First-principles data

Within ωB97X-D3(BJ), gaseous WSF⁺ (triplet, cation of: fluorosulfidotungsten) is found to have a ZPE of 0.098 eV.

single Zn atom on free-standing ML 1H-WSe2 with an in-plane Se divacancy, both vacancies in the top face at adjacent sites (adsorbed from above) was studied in r2SCAN+rVV10 (remark: this method missed its lab check), where its vertical displacement from the sheet midplane, upward positive equals 1.67 Å.